First-principles data

At the PET-OMAD-S (machine-learned potential) level, Cu3AgHg2Sn2S4Se4 [P1] shows an average volume per atom of 23.0 Å³ per atom.
At the BLYP level, Hf2NbB6 [P6/mmm] shows an E_f of -0.78 eV atom⁻¹.
At the PBEsol level, ScInAl4N6 [Cm] shows a CBM effective mass of 0.29 mₑ.
At the PBEsol level, Pd substituting for Ir in RuIr3 [P63/mmc] (1 in 18) shows a ΔE_sub of 0.49 eV.
According to r²SCAN, a neutral antimony vacancy in CsK2Cu3Sb2 [R-3m] (32-atom cell) (remark: doubtful: the moment doesn't fit the electron count, so bands are partly filled on this k-mesh) has a M_tot per cell of 0.720 Bohr magnetons and a maximum local spin moment of 0.022 Bohr magnetons.
According to r2SCAN+D3(BJ)-ATM, Hf4SSe6Te [Cm] has an E_f of -1.52 eV atom⁻¹.
According to PBEsol, I substituting for Se (site 1 of 2) in Sc2Se3 [C2/m] (1 in 18) (remark: doubtful) has a ΔE_sub of 0.37 eV.
At the HSE06 level, FeOsAl4 [Pmc21] (remark: doubtful: it includes the strain energy of another functional's geometry) shows an E_f of -0.31 eV atom⁻¹.
At the MACE-MPA-0+D3(BJ) (machine-learned potential) level, an atomically thin sheet of ScBiSb2Se6 [Cm] (2 layers) shows a cleavage energy of 0.42 J/m^2.
According to PBEsol, a neutral carbon vacancy (next to 6 Hf) in HfNbCSn [P-3m1] (32-atom cell, from the pure elements) has a defect formation enthalpy ΔH_f of 3.27 eV.
According to PBEsol, the (101) surface of Hf4TaN4 [I4/m] (11.4 Å film) has a workfunction of 3.37 eV.
At the r²SCAN level, an atomically thin sheet of ordered MoS0.5Te1.5 [C2/m] (3 layers) shows a calculated band gap of 0.68 eV.
According to r²SCAN, gallium replacing germanium in ZnGeO3 (zinc metagermanate) [Pnma] (1 in 8) has a calculated largest energy gap near the Fermi level of 2.814 eV and a calculated E_LUMO − E_HOMO of 0.000 eV.
According to HSE06, a (0001)-oriented surface of Rh2Cu2Zn3 [R-3m] (6.0 Å film) (remark: doubtful: it includes the strain energy of another functional's geometry) has a surface energy γ of 1.35 J/m^2.
At the TASK level, Ag2CdSnTe3Se [Cm] shows an E_onset (α = 10 μm⁻¹) of 1.682 eV, a R at 589 nm of 24.37 %, a real part of the complex refractive index at 589 nm of 2.691, an extinction coefficient k at 589 nm of 0.780, a real part of the complex refractive index at 193 nm of 1.851 and an extinction coefficient k at 193 nm of 1.801.
At the HSE06 level, CaPtGa2 [Cmcm] shows a N(E) within ~0.2 eV of E_F of 0.342 states/eV per atom.